DFT results

According to LAK on r²SCAN geometries, a Zn atom (bonded to 4 O; 2.50 Å from the defect) at interstitial H (charge +1; as a hydroxyl; nearest metals Zn at 2.5 Å, In at 2.6 Å, In at 2.7 Å, In at 3.1 Å and Zn at 3.1 Å) in amorphous indium zinc oxide with an atomic In:Zn ratio of 2:1 (remark: such values missed their lab check; a learned potential made the glass; includes a lasting rearrangement of the glass) has a ⁶⁷Zn C_Q of 23.4 MHz.
According to r²SCAN+rVV10, the removal of one surface atom as NO(g) on originally bare ZrN(100) in which 4.8 N per nm² were replaced by 2 O apiece (0.84 nm² slab cell) (remark: not checked against measurements; a rebuilt layer, which a real surface needn't reach; an upper bound) has a minimum removal energy over the sites sampled, any ligands coming from the surface of 9.86 eV.
At the r²SCAN level, Al on the Ta site at the (11-21) twin boundary in WC-type TaN (substituted for the most compressed Ta atom, one solute atom per 0.66 nm² of grain boundary) (remark: not checked against measurements) shows a bulk-to-segregation-site energy difference for the solute, substitutional in bulk TaN as reference (negative = exothermic segregation) of 0.12 eV.
At the r²SCAN+rVV10 level, a free-standing (0001) film of 4 cation layers cut from hexagonal (P-3m1) La₂O₃ (each face with 3 O swapped for 2 F apiece per 53 Å² cell, 2 × 2 lateral supercell, indexing cell 3.9 × 3.9 × 6.1 Å) (remark: not checked against measurements; the film left that phase as it relaxed, and what it became depends on the search; the phase may yet survive in DFT) shows an excess stress per surface in the direction of the 7.86 Å cell edge (positive values tensile) of -0.41 N/m, a surface excess stress per side of the slab, at right angles to the 7.86 Å cell axis (negative if compressive) of -0.41 N/m and a magnitude of the excess shear stress per face along the 7.86 Å cell edge of 0.00 N/m.